First-principles data

Calculations on t-Hf<sub>0.5</sub>Zr<sub>0.5</sub>O<sub>2</sub> (space group P42/nmc) with 3.12% Sr on cation sites, 1.56% compensating V_O and 3.12% uncompensated V_O, each per O site (zero external stress, random alloy modelled by one Zr<sub>16</sub>Hf<sub>15</sub>SrO<sub>61</sub> SQS) with r²SCAN+rVV10 (remark: the tetragonal cell is distorted, and is tetragonal only on average) yield a mean atomic charge of Sr from Bader analysis of 1.60 e, a mean atomic charge of Hf from Bader analysis of 2.73 e, a mean atomic charge of Zr from Bader analysis of 2.55 e and a mean atomic charge of O from Bader analysis of -1.37 e.